Simulation summary

With RPBE, we obtain for a (11-1)-oriented PdPtSi2 surface (P21/m, No. 11) a RPBE-calculated hydrogen adsorption energy ΔE_H* of -0.18 eV, a ΔE_CO* (RPBE) of -0.76 eV and a RPBE adsorption energy difference ΔE_H − ΔE_CO of 0.59 eV. With r²SCAN, we obtain for a (10-12)-oriented AlTa2N3 surface (P63/mmc, No. 194) an electron work function of 4.8 eV. With r²SCAN, we obtain for a copper interstitial in TaNbC (P21/m, No. 11) a binding energy of a single interstitial Cu atom of -3.62 eV, a partial atomic volume of a single added Cu atom of 14.9 Å^3 and a Cu-induced change in net cell magnetic moment (one atom added) of 0.00 μ_B. Calculations on the (0001) surface of NaB3N (P-3m1) with r²SCAN yield an ionization potential of 1.1 eV. Calculations on CsRbBa3IrTa3O13 (Amm2, No. 38) with r2SCAN+rVV10 yield an elastic shear modulus of 60 GPa and a Young's modulus E of 154 GPa. Calculations on V3AuC2 (P-3m1) with r²SCAN yield a formation energy per atom of -0.5 eV per atom. Calculations on DyAuS2 (R-3m, No. 166) with HSE06 yield an atomic volume of 27 Å³ per atom. Calculations on BaTa16Re6Sb4 (P4/mmm, No. 123) with r2SCAN+rVV10 yield an elastic shear modulus of 63 GPa and a Young's modulus E of 166 GPa. Calculations on Ca2PtTiO6 (P21/c, No. 14) with r2SCAN+rVV10 yield a net magnetic moment μ of 0.0 Bohr magnetons per atom. Calculations on Zn14InGa3O20 (Pm, No. 6) with r²SCAN yield a mass per unit volume of 5.89 g/cc, an E_compound − E_competing phases of 24 meV/atom and a cohesive energy of the solid of 4.05 eV per atom. With r²SCAN, we obtain for Sc3Zr6Ga2Ge6Te (Pmmn) a mass per unit volume of 6.48 g/cc, an E_compound − E_competing phases of 30 meV/atom, a cohesive energy of the solid of 5.21 eV per atom and a density of states at the Fermi level of 0.40 per eV per atom. With r2SCAN+U, we obtain for Mg3Mn2O6 (C2/m, No. 12) a net magnetic moment μ of 0.0 Bohr magnetons per atom. With HSE06, we obtain for Li12Mg3Zr6N14 (P-3, No. 147) a calculated min. direct gap of 3.38 eV and a calculated band gap with SOC of 3.12 eV. Calculations on Tc2CoRu (Cmcm, No. 63) with r²SCAN yield a calculated band gap of 0.0 eV. Calculations on Sn2SeS3 (R-3m) with HSE06 yield a calculated min. direct gap of 1.53 eV. With G0W0 with spin-orbit coupling, we obtain for As2Te2S (R-3m, No. 166) a calculated band gap of 0.7 eV. With HSE06, we obtain for SeS2 (C2, No. 5) a calculated band gap of 2.3 eV. With r²SCAN, we obtain for Ir2HfIn (I4/mmm, No. 139) a formation energy per atom of -0.8 eV per atom. With r²SCAN, we obtain for MoPoO5 (P-1, No. 2) a formation energy per atom of -1.6 eV per atom. Calculations on a neutral Se vacancy in KLa2AlSe5 (I4/mcm) (Se-rich) with r²SCAN yield a defect formation energy of 2.9 eV. With r²SCAN, we obtain for Sr4Sm4Ga3AlO16 (P-1, No. 2) (remark: or more) a mh* along the heaviest direction of 50 m0. With r²SCAN, we obtain for the (2-1-11) surface of MoAlSi (P3212) a surface energy of 2.1 J m-2. Calculations on NbPt (Pmmm, No. 47) with r²SCAN yield a mass per unit volume of 14.46 g/cc, an E_compound − E_competing phases of 246 meV/atom, a cohesive energy of the solid of 6.52 eV per atom and a density of states at the Fermi level of 0.81 per eV per atom. Calculations on NaAlSi (P4/nmm, No. 129) with r²SCAN yield a net magnetic moment μ of 0.0 Bohr magnetons per atom.